| Crystal | Symmetry | Case | Method | net spin moment [μ_B/atom] |
|---|---|---|---|---|
| Fe2CoNi5 | #47 | -2.4% (100) biaxial strain | DFT (PBE) | 1.28 |